Calculated properties

| Compound | Case | Method | Remark | Result |
|---|---|---|---|---|
| m-O2Zr | (Ga_Zr–V_O) defect complex, charge 0, spin 1/2, on the O site with 3 Zr at a mean 2.09 Å, about C1 symmetry, nucleus: Zr with 6 O at 2.04 to 2.28 Å, 3.48 Å from the atom with the most spin | HSE06 hybrid DFT | this charge is never the stable one | spin density integrated over the atom's Voronoi cell 0.226 electrons; s-projected spin magnetization within the atom's PAW sphere 0.020 electrons; N_p↑ − N_p↓ in the atom's PAW sphere 0.005 electrons; d-projected spin magnetization within the atom's PAW sphere 0.091 electrons; f component of the site's PAW-sphere spin magnetisation 0.001 electrons |
| the reaction N2O* → N2* + O* on Mo(110) precovered with 8.9 Cl per nm² | 1.12 nm² cell | harmonic transition-state theory on r2SCAN+rVV10//rev-vdW-DF2 | the same calculation in rev-vdW-DF2 missed its lab check on clean surfaces' barriers; the layer rearranges into a higher form than its reference, and a lower one may exist; the barrier may be far too high, as the path may not begin at the reactant's lowest pose | log10 k_b (s⁻¹ per site, unit coverages) at 300 °C -20.2 |